Calculated properties

Y₄HfZrAs₅P (space group #8) by LDA (remark: doubtful: it includes the strain energy of another functional's geometry) -> ΔHf -1.51 eV/atom
niobium gallium germanide (Nb₄GaGe) (space group #124) by optB88-vdW (remark: doubtful: it includes the strain energy of another functional's geometry) -> ΔHf -0.23 eV/atom
La-Au-Al compound LaAuAl (space group #44) by HSE06 (remark: doubtful: it includes the strain energy of another functional's geometry) -> ΔHf -0.82 eV/atom
Re₂VSe₅Te (space group #8) by rev-vdW-DF2 -> ΔHf -0.35 eV/atom
Sn2GeTe4 (space group C2/m) by LDA -> ΔHf -0.11 eV/atom
Fe-Pt-Pd-Ni compound Fe₅Pt₃PdNi (space group #99) by SevenNet-l3i5 (machine-learned potential) -> ΔHf -0.16 eV/atom
K2Ag2GeS4 (space group Fddd) by PET-MAD-S 1.6 (machine-learned potential) -> ΔHf -0.83 eV/atom
hafnium titanium chromium silicide (Hf₃TiCr₂Si₄) (space group #38) by HSE06 -> ΔHf -0.49 eV/atom
Hf-Rh-Cu-Al compound HfRhCuAl (space group #216) by MACE-MPA-0 (machine-learned potential) -> ΔHf -0.65 eV/atom
BaAg2F12 (space group P-4m2) by PET-MAD-S 1.6+D3(BJ) (machine-learned potential) -> ΔHf -1.47 eV/atom
Zr-Cu-Ga compound Zr₄CuGa (space group #124) by optB88-vdW (remark: doubtful: it includes the strain energy of another functional's geometry) -> ΔHf -0.26 eV/atom
CsKSr₂STe₂ (space group #8) by LDA (remark: doubtful: it includes the strain energy of another functional's geometry) -> ΔHf -1.43 eV/atom
W5S7Se3 (space group Cm) by r2SCAN+D3(BJ)-ATM+SOC (remark: doubtful: it includes the strain energy of another functional's geometry) -> ΔHf -0.86 eV/atom
Pt₅Se₂S₂ (space group #7) by HSE06 (remark: doubtful: it includes the strain energy of another functional's geometry) -> ΔHf -0.44 eV/atom
cobalt nickel indium antimonide (CoNiInSb) (space group #4) by MACE-MPA-0 (machine-learned potential) -> ΔHf 0.05 eV/atom
MgGaAlS₃Te (space group #1) by PBEsol+D3(BJ) -> ΔHf -0.97 eV/atom